r²SCAN predicts that AsBaCo2P (space group I4mm, tetragonal) has a lightness (L*) of 68, a redness (a*) of 0.00, a CIELAB b* of 6 and a chroma (C*_ab) of 6.
r²SCAN predicts that RhPtIn2 (space group P4/mmm) has a lightness (L*) of 75, a redness (a*) of -3, a CIELAB b* of 7 and a chroma (C*_ab) of 8.
r²SCAN gives Mg14SiBi (space group P-6m2) a lightness (L*) of 93, a redness (a*) of -1, a CIELAB b* of 0.00 and a chroma (C*_ab) of 1.
r²SCAN predicts that Cu8Ir (space group I4/mmm, tetragonal) has a lightness (L*) of 84, a redness (a*) of 0.00, a CIELAB b* of 4 and a chroma (C*_ab) of 4.
r²SCAN predicts that B2Ni7Y3 (space group P63/mmc, hexagonal) has a lightness (L*) of 79, a redness (a*) of 2, a CIELAB b* of 1 and a chroma (C*_ab) of 3.
r²SCAN gives BaIrMg2Zn (space group P4/mmm, tetragonal) a lightness (L*) of 68, a redness (a*) of -1, a CIELAB b* of -4 and a chroma (C*_ab) of 4.
r²SCAN predicts that AgAu3GaZn (space group P21/m, monoclinic) has a lightness (L*) of 90, a redness (a*) of -1, a CIELAB b* of 4 and a chroma (C*_ab) of 4.
r²SCAN predicts that AlSnV4 (space group P4/mmm, tetragonal) has a lightness (L*) of 78, a redness (a*) of -1, a CIELAB b* of -2 and a chroma (C*_ab) of 2.
r²SCAN gives B6ReSc2 (space group Pbam, orthorhombic) a lightness (L*) of 73, a redness (a*) of 1, a CIELAB b* of -1 and a chroma (C*_ab) of 2.
r²SCAN gives Ca3Cd2Tl (space group Cmmm, orthorhombic) a lightness (L*) of 80, a redness (a*) of 3, a CIELAB b* of -1 and a chroma (C*_ab) of 3.
r²SCAN gives Ni5Rh4 (space group I4/mmm, tetragonal) a lightness (L*) of 88, a redness (a*) of -1, a CIELAB b* of 2 and a chroma (C*_ab) of 2.
r²SCAN predicts that Cu2IrS4 (space group Imma, orthorhombic) has a lightness (L*) of 62, a redness (a*) of 0.00, a CIELAB b* of -4 and a chroma (C*_ab) of 4.
r²SCAN predicts that AgAuMg2 (space group Fm-3m, cubic) has a lightness (L*) of 92, a redness (a*) of -4, a CIELAB b* of -3 and a chroma (C*_ab) of 5.
r²SCAN gives Au3Sn2 (space group Fdd2, orthorhombic) a lightness (L*) of 90, a redness (a*) of -1, a CIELAB b* of 1 and a chroma (C*_ab) of 1.
r²SCAN gives ordered La2Mg0.5Zn2.5 (space group P4/mmm, tetragonal) a lightness (L*) of 86, a redness (a*) of -1, a CIELAB b* of 2 and a chroma (C*_ab) of 2.
r²SCAN gives P2Sn (space group Pa-3, cubic) a lightness (L*) of 75, a redness (a*) of 1, a CIELAB b* of -1 and a chroma (C*_ab) of 1.
r²SCAN gives In3La2Zn (space group Fmmm, orthorhombic) a lightness (L*) of 76, a redness (a*) of 4, a CIELAB b* of 3 and a chroma (C*_ab) of 5.
r²SCAN predicts that B6Cr2V3 (space group Cmmm, orthorhombic) has a lightness (L*) of 77, a redness (a*) of 0.00, a CIELAB b* of 6 and a chroma (C*_ab) of 6.
r²SCAN gives Ag4Al8Ca (space group I4/mmm, tetragonal) a lightness (L*) of 86, a redness (a*) of 0.00, a CIELAB b* of -3 and a chroma (C*_ab) of 3.
r²SCAN predicts that Chevrel phase InMo6S8 has a lightness (L*) of 70, a redness (a*) of 1, a CIELAB b* of 0.00 and a chroma (C*_ab) of 1.
r²SCAN gives Al2Ga6Zn (space group P-6m2, hexagonal) a lightness (L*) of 98, a redness (a*) of 0.00, a CIELAB b* of 0.00 and a chroma (C*_ab) of 0.00.
r²SCAN gives HfNi2Ti2 (space group P4/mbm, tetragonal) a lightness (L*) of 79, a redness (a*) of 2, a CIELAB b* of 3 and a chroma (C*_ab) of 3.
r²SCAN+rVV10 gives BiUTe (space group P4/nmm) a lightness (L*) of 64, a redness (a*) of -1, a CIELAB b* of -5 and a chroma (C*_ab) of 5.
r²SCAN gives Hf3Pd2Rh2 (space group C2/m, monoclinic) a lightness (L*) of 74, a redness (a*) of 1, a CIELAB b* of 1 and a chroma (C*_ab) of 1.